First-principles data

* rutile SnO2 (P42/mnm), (100) surface, 4.8 Å film: LDA ionization energy 8.3 eV; vs observed: SnO2 (P42/mnm): ionisation energy = 8.6 eV
* alpha-cristobalite GeO2 (P41212), (001) surface, 18.0 Å film: r2SCAN ionization energy 8.3 eV
* LiNiO6I (P312), (11-20) surface, 9.9 Å film: PBE ionization energy 7.3 eV
* MgO3Ti, film, in (0001) orientation,, ~9 Å thick, outermost Ti replaced by Ge: HSE06 ionization energy 8.3 eV
* (11-20) AgBr2Cu surface (R3m), film 4.2 angstroms in thickness: PBE ionization energy 5.0 eV
* alpha-SnO (P4/nmm), sheet, 3 layers: LDA ionization energy 4.4 eV; vs observed: SnO (P4/nmm): ionisation energy = 4.65 eV (film, p-type, measured in air, photoelectron spectroscopy in air)
* (010) Ca3MnO4 surface (C2/m), film 8.3 angstroms in thickness: PBE+U ionization energy 2.1 eV
* S8Sn3Zr (P2/m), nanosheet, 2-layer: LDA ionization energy 6.8 eV